Computed values

| compound | symmetry | system | theory | result |
|---|---|---|---|---|
| Ga7PAs6 | Cm | neutral As vacancy (site 2 of 6), 28-atom cell | DFT-HSE06 | calculated largest gap near E_F 0.252 eV; calculated gap between the highest occupied and lowest unoccupied levels 0.000 eV |
| Ga₄InIrY | P4/mmm | neutral vacant iridium site, 28-atom cell, from the pure elements | DFT-PBEsol | formation enthalpy 2.50 eV |
| Pt5SSe4Te5 | P3m1 | P substituting for Se (site 4 of 4), 1 in 12 | HSE06+D3(BJ) | ΔE_sub 0.24 eV |
| PbSr₄S₅ | I4/mmm | - | optB86b-vdW | m_e* 0.23 m0 |